Calculated properties

Q: What does PET-OMat-S+D3(BJ) (machine-learned potential) give for In₄As₃PS₈Se₈ (C2)?
A: The G_VRH is 10.19 GPa, the Young's modulus (Voigt–Reuss–Hill average) is 26.30 GPa, the max. Γ phonon freq. (computed cell) is 530.5 1/cm, the alloy formation enthalpy from the C2 parent compounds InPS₂Se₂ and InAsS₂Se₂ is 0.360 meV atom⁻¹, the Voigt-Reuss-Hill Poisson ratio ν_VRH is 0.290 and the v_L (polycrystal) is 2.852 km/s.

Q: What does PET-OMat-S (machine-learned potential) give for LuInSc2Tl4Se8 (C2/m)?
A: The ΔH_f is -1.08 eV atom⁻¹.

Task: estimate the DFT (r2SCAN) result for F substituting for O in Ti3Cu3O (Fd-3m) (1 in 4) (remark: doubtful: the average over energy may be far from the value at the Fermi level itself, and can even change the other way).
Answer: mean density of states in a window of roughly ±0.4 eV centred on E_F 0.915 states/eV per atom

Q: What does PET-OMat-S (machine-learned potential) give for a Cr substitutional on W in Mo₅W₄ (I4/mmm) (on 1 of 12 sublattice sites)?
A: The substitution energy is 0.38 eV.

Task: estimate the PBEsol+DMFT result for W₃VN₄ (Imm2).
Answer: highest long-lived on-site d-electron moment in the paramagnetic (PM) phase 0.247 Bohr magnetons, largest unscreened (instantaneous) d-shell local moment 1.755 Bohr magnetons and m*/m_band 1.135

Q: What does DFT (r2SCAN) give for the (100) SnZnAu₂Sr surface (I-4m2) (4.4 Å thick film)?
A: The nearest-neighbor distance averaged over all atoms is 2.730 Å, the height difference between the highest and lowest nuclei in the film is 3.287 Å and the minimum nearest-neighbour distance is 2.577 Å.

Q: What does TASK give for Sc2S2BrI (Pmm2) (remark: doubtful)?
A: The electron effective mass m* is 1.22 m₀.

Task: estimate the MACE-MPA-0 (machine-learned potential) result for B₃AlNAsP₂ (Pm).
Answer: G_VRH 68.13 GPa, Young's modulus (Voigt–Reuss–Hill average) 173.1 GPa, max. Γ phonon freq. (computed cell) 561.7 1/cm, alloy formation enthalpy from the Amm2 parent compounds B₃AlNP₃ and B₃AlNAs₃ 11.56 meV atom⁻¹, Voigt-Reuss-Hill Poisson ratio ν_VRH 0.270 and v_L (polycrystal) 7.813 km/s